Calculated properties

amorphous InGaZnO_x (In/Ga/Zn molar ratio 4/1/1), O atom (of a hydroxyl; neighbours Ga at 2.05 Å (which has 6 O), In at 2.26 Å (5 O), In at 2.34 Å (6 O); H at 0.991 Å; 0.99 Å from the defect) at interstitial H (charge +1; as a hydroxyl; nearest metals Ga at 2.7 Å, In at 2.7 Å, In at 2.8 Å, In at 2.9 Å and In at 3.0 Å) / r²SCAN ΔSCF (remark: a learned potential made the glass; includes a lasting rearrangement of the glass; without the cell's charged background, about 0.2 eV higher per unit of positive charge) / oxygen 1s core-level binding energy minus its mean value in the film without defects 1.69 eV
initially unpassivated palladium (111) surface with fluorine adsorbed to an areal density of 1.3 atoms/nm², periodic surface cell, 0.79 nm² in area / r²SCAN+rVV10 (remark: from a provisional projection; its electronic state is in doubt; r2SCAN+rVV10's magnetism here may be an artefact) / average F-Pd ICOHP for added F at an fcc hollow site bonded to 3 Pd -1.14 eV / bond order (ICOBI) averaged over the bonds from added F in a face-centred cubic (fcc) hollow to its 3 Pd neighbours 0.15
product complex of the gas-phase protolysis Rh(hfac)(CO)2 + CH3CH(CH3)OH → Rh(CH3CH(CH3)O)(CO)2 + Hhfac, singlet; Hhfac: hexafluoroacetylacetone (enol), hfac: hexafluoroacetylacetonate / PW6B95-D3(BJ)//ωB97X-D3(BJ) (remark: not checked against measurements) / enthalpy relative to the separated reactants at 298 K 103.4 kJ mol⁻¹
reaction Ir(cod)(Cp)* → Ir(cyclo[CCHCHCHCH])(cod)* + H* on Ir(211) precovered with 7.7 O per nm², 1.82 nm² cell, cod: 1,5-cyclooctadiene / RPBE//rev-vdW-DF2 (remark: the barrier may be too low, as DFT didn't follow the whole path; the clean surface was searched harder than the layer; it binds differently on the clean surface; the clean surface's value is doubtful) / transition-state destabilisation relative to the clean surface, both energies referenced to the gas (positive = less stable) 0.72 eV
bixbyite indium oxide in Ia-3, #206, hydrogen–nitrogen defect pair (H$_{i}$–N$_{O}$), total spin moment of 1 μB in the +1 charge state and 0 μB in the 0 charge state, with a metastable structure in the 0 charge state / HISS (remark: one charge is never the lowest (negative U); the host also self-traps holes; such barriers missed their lab check, and real ones can be far lower) / hole capture barrier E$_b$ (classical, CCD, initial charge state q = 0) 0.35 eV / nonradiative hole capture barrier in the Marcus approximation, charge state 0 before capture 0.16 eV
cubic rocksalt (B1) GaN with lithium and titanium substituting 12.5% and 25% of the cations, respectively, unstressed, disorder represented by a single Ga$_{30}$Ti$_{12}$Li$_6$N$_{48}$ quasirandom cell / DFT (LDA) (remark: the same calculation in HSE06 missed its lab check) / calculated band gap (counting any defect levels) 0.67 eV
α-germanium, carbon-vacancy complex (V$_{Ge}$–C$_{Ge}$), at the measured lattice, charge -3, spin 1/2, about Cs symmetry, nucleus: Ge with 4 Ge at 2.45 Å, 6.43 Å from the atom with the most spin, mean of 3 alike / PBEsol on HSE06 geometries (remark: the isotropic part lacks core polarization) / isotropic ⁷³Ge hyperfine constant -1.15 MHz / ⁷³Ge axial hyperfine parameter b (defined by A∥ = a + 2b) -0.69 MHz
AlH(CH$_3$)$_2$(a) → Al(CH$_3$)$_2$(a) + H(a) on Al-terminated Al$_3$Ta(110) predosed to a coverage of 17.9 Ta atoms/nm², slab area 1.4 × 10⁻¹⁴ cm² per cell / harmonic transition-state theory on RPBE//rev-vdW-DF2 (remark: it may split as it lands) / log10(k$_f$/s⁻¹) at 200 °C 12.6 / log10(k$_f$/s⁻¹) at 300 °C 12.8 / log10(k$_f$/s⁻¹) at 400 °C 12.9
SiGe (F-43m) at a substitutional Mn doping level of 7.3×10²⁰ cm⁻³ (Ge-site dopant fraction x = 3.12%), ordered alloy, periodic dopants in charge state q = 0, undoped lattice parameters from r2SCAN, w/o SOC / HSE06 on r²SCAN geometries (remark: not checked against measurements) / energy of the L valley above the CBM (undoped) 0.427 eV / shift of the L-point conduction band valley relative to E$_C$ after doping 0.045 eV
a free-standing (100) film of 6 cation layers cut from antipolar orthorhombic (Pbca) ZrO2, indexed on a 10.1 × 5.3 × 5.1 Å cell, with 1 H2O taken up on each face per 27 Å² cell / PBEsol on r²SCAN+rVV10 geometries (remark: the same calculation in r2SCAN+rVV10 missed its lab check; the bare film is only metastable) / mean H$_2$O uptake energy per molecule, relative to the adsorbate-free film (negative if downhill) -1.725 eV
(001)Si/HfO$_2$ structure, O vacancy (charge 0; 2.7 Å into the amorphous HfO2 from the interface; nearest its centre are Hf at 2.1 Å, Hf at 2.1 Å and Hf at 2.1 Å) in a stack / PBEsol on HSE06 geometries (remark: atoms' shifts narrowly missed their lab check; one small model of the interface) / change in initial-state O 1s binding energy caused by the defect at one atom 2.8 Å from its centre 0.25 eV / initial-state ΔBE(O 1s) due to the defect (avg. of 3 atoms, 2.9 Å from defect center) 0.08 eV / change in initial-state Hf 4f binding energy caused by the defect at one atom 2.9 Å from its centre -0.16 eV / change in initial-state O 1s binding energy caused by the defect at one atom 3.0 Å from its centre 0.00 eV / change in initial-state O 1s binding energy caused by the defect at one atom 3.2 Å from its centre 0.06 eV / change in initial-state Hf 4f binding energy caused by the defect at one atom 3.4 Å from its centre 0.11 eV
orthorhombic Ni$_2$Si (dinickel silicide) in Pnma, #62, interstitial boron (B$_{i}$), most stable site, B taken from α-rhombohedral B / PBEsol on rescaled r²SCAN geometries (remark: not checked against measurements) / dissolution energy neglecting zero-point vibrations 2.07 eV
fluorinated m-HfO$_2$(-111) slab with 18.3 F atoms per nm² of surface, N atom (bonded to 2 C and Ta; N-C 1.45 to 1.46 Å, N-Ta 1.94 Å; one of 2 alike) of intact adsorbed Ta(NMe2)5, surface coverage 0.76 nm⁻² / r²SCAN on r²SCAN+rVV10 geometries (remark: the surface is metastable, as it has a lower form; a bond of the surface opens) / ground-state partial charge on N from Bader analysis -1.24 e / final-state partial charge on N from Bader analysis, including the charge of the core hole -1.18 e / increase in the adsorbate's Bader electron population with the core hole (an overestimate of the charge transfer) 0.09
diamond (carbon), magnesium–germanium defect pair (Mg$_{C}$–Ge$_{C}$), charge +1, spin 1/2, about Cs symmetry, nucleus: C with 3 C at 1.47 to 1.64 Å, 1 Mg at 1.83 Å and 1 Ge at 2.35 Å, 3.01 Å from the atom with the most spin, mean of 2 alike / DD-PBE0 on HSE06 geometries / isotropic HFCC for ¹³C 7.99 MHz / axial component b of the carbon-13 hyperfine tensor (A∥ = a + 2b) 6.34 MHz / integrated spin magnetization in the atom's Voronoi volume 0.049 electrons
4H-silicon carbide, vacancy–aluminum defect pair (V$_{C}$–Al$_{Si}$), hexagonal C site plus cubic (k) Si site, M(q = 0) = 1 μ_B, M(q = -1) = 0 μ_B / HISS (remark: the spin is unsure; such values missed their lab check) / relaxation energy in charge state 0, from the equilibrium geometry of charge state -1 0.66 eV / Huang–Rhys factor S for relaxation in charge state 0 from the geometry of charge state -1 16 / effective vibrational energy ħΩ of the charge 0 state along the 0/-1 configuration coordinate 37 meV / relaxation energy in charge state -1, from the equilibrium geometry of charge state 0 0.53 eV / Huang–Rhys factor S for relaxation in charge state -1 from the geometry of charge state 0 12 / effective vibrational energy ħΩ of the charge -1 state along the 0/-1 configuration coordinate 38 meV
clean (111) surface of copper, adsorbed product of the step BH3 → BH2* + H*, surface coverage 1.14 nm⁻² / r²SCAN on r²SCAN+rVV10 geometries (remark: the product may have lower forms) / work function with the adsorbate present 4.90 eV
Zn diffusion along the Cu(111)/O-terminated α-quartz SiO$_2$(0001) coincidence interface, 4:1 coincidence cell, rotation angle 0°, SiO$_2$ strained by 2.8% and 2.8% / DFT-PBEsol (remark: the same calculation in r2SCAN missed its lab check; an idealized interface) / energy barrier for migration along [-101] of the pair formed by Zn on a Cu site and a Cu vacancy 1.74 eV / energy barrier for migration along [1-21] of the pair formed by Zn on a Cu site and a Cu vacancy 1.74 eV
initially clean GaAs(110) after adsorption of 5.9 H atoms per nm², removal of one surface atom as AsH3(g), periodic surface cell, 1.35 nm² in area / r²SCAN+rVV10 (remark: not checked against measurements; an upper bound) / lowest-energy removal cost among the sites examined, any ligands taken off the surface 2.88 eV
Si(100)-(2×1), with one OH and one H on each dimer, and every OH on the same side of the row, Br atom (bonded to Si of the surface; one of 2 alike) of reacted Br2 (split into 2 × Br (on Si)), coverage 0.85 per nm² / r²SCAN ΔSCF on r²SCAN+rVV10 geometries (remark: not checked against measurements; the surface is metastable, as it has a lower form; other products may be lower) / Br 3d5/2 core-level shift (CLS) from Br bonded to Br in the free Br$_2$ molecule -3.49 eV / initial-state part of the Br 3d5/2 XPS chemical shift relative to bromine bonded to one neighboring bromine in Br$_2$ vapor -1.30 eV / ΔBE_final-state(Br 3d5/2) relative to Br bonded to Br in Br$_2$(g) -2.19 eV
Nb in place of one W atom 4.6 Å below the W(100) surface / r²SCAN+rVV10 on rescaled rev-vdW-DF2 geometries (remark: the same calculation in rev-vdW-DF2 missed its lab check on pure metals) / substitution energy of Nb for W relative to bulk Nb and bulk W -0.19 eV
regular Hf-O bond near the interface of HfO2/nitrided SiO2 on Si(001), 1.1 Å into the amorphous SiO2 from interface 2, the first interface of SiO2 with HfO2, total charge 0, reaction: Hf-O + HF → Hf-F + H-O / r²SCAN+rVV10 (remark: one path at one site in one model; may include a change elsewhere in the stack; not checked against measurements) / initial-state energy relative to the isolated neutral site and gas-phase HF -0.56 eV / energy of the transition state with respect to the neutral site plus free HF 1.11 eV
the reaction Co(PF3)* → Co* + PF3* on Co/Si-terminated CoSi2(110) / harmonic transition-state theory on r²SCAN+rVV10//rev-vdW-DF2 (remark: the same calculation in rev-vdW-DF2 missed its lab check on barriers) / log10(k$_f$/s⁻¹) at 200 °C 3.0 / log10(k$_f$/s⁻¹) at 300 °C 4.7 / log10(k$_f$/s⁻¹) at 400 °C 5.8 / common logarithm of the rate constant of the back reaction in s⁻¹ per site, at 300 °C and unit coverages 3.8
wurtzite aluminum nitride, yttrium–oxygen defect pair (Y$_{Al}$–O$_{N}$), charge 0, spin 1/2, about C1 symmetry, nucleus: Al with 3 N at 1.90 to 1.92 Å and 1 O at 2.01 Å, with the most spin / PBEsol on HSE06 geometries (remark: this charge is never the stable one) / e²qQ/h of ²⁷Al 9.25 MHz / integrated spin magnetization in the atom's Voronoi volume 0.210 electrons
near-interface oxygen vacancy in the Al$_2$O$_3$/In-terminated InP(001) stack, 0.7 Å into the amorphous Al2O3 from interface 2, the lower cation-terminated (001) face of InP against Al2O3, at a site bonded to 2 Al + 1 In / HISS (remark: one site in one model; a lower structure may be missing; the same calculation in HSE06 missed its lab check) / effective correlation energy U_eff at charge state +1 -0.54 eV